Cu$_2$LaB$_2$C [I4/mmm]
functional: PET-MAD-S 1.6 (machine-learned potential)
remark: without LO-TO splitting
highest zone-center phonon: 1130 cm-1

Mg5SSe4 [Immm], +2.4% uniaxial strain along [010]
functional: DFT (r2SCAN)
remark: without LO-TO splitting
highest zone-center phonon: 327 cm-1

InLiNa$_2$Br$_2$Cl$_4$ [P1]
functional: DFT (r2SCAN)
lattice constant a: 6.714 Å
lattice constant b: 6.732 Å
lattice constant c: 7.681 Å
density: 2.937 g/cm³
mean distance to the nearest neighbour: 2.596 Å
shortest distance from Br to its first shell of neighbours: 2.636 Å

BiTl$_2$YSe$_2$S$_2$ [P2/m]
functional: hybrid DFT (HSE06)
remark: doubtful: it includes the strain energy of another functional's geometry
energy of mixing from YTl2BiS4 and YTl2BiSe4 in the P2/m structure: -1.904 meV/atom

LaCu [P63/mmc]
functional: DFT-PBEsol
density of states within about 0.2 eV of the Fermi level: 1.258 states/eV per atom
mean Fermi velocity: 3.021 10⁵ m/s
Drude plasma energy (mean over directions): 4.184 eV
Drude plasma energy (in the basal plane): 3.910 eV
Drude plasma energy (along c): 4.685 eV
resistivity times mean free path, ρλ (mean over directions): 10.52 10⁻¹⁶ Ω m²

Al$_4$SbAs$_3$ [Pm$\bar{3}$m]
functional: PET-OMat-S (machine-learned potential)
volume: 20.1 Å³/atom

Ga$_4$P$_3$As [R$\bar{3}$m], fixed In$_4$P$_3$As cell
functional: DFT (LDA)
density of states within about 0.2 eV of the Fermi level: 0.504 states/eV per atom

NbHf$_2$C$_3$ [P$\bar{3}$m1]
functional: DFT-PBEsol
resistivity at 300 K: 22.4 μΩ cm

Pt5In [P-62m], -0.8% biaxial strain in the (0001) plane
functional: hybrid DFT (HSE06)
computed band gap: 0.00 eV

InAl3N2As2 [P3m1]
functional: PET-MAD-S 1.6 (machine-learned potential)
volume: 17.4 Å³/atom

Ti4WIr3 [I4/mmm]
functional: DFT-PBEsol
remark: without LO-TO splitting
highest zone-center phonon: 351 cm-1

Al8NP7 [P-4m2], at 1.5 GPa
functional: revTPSS
computed band gap: 0.85 eV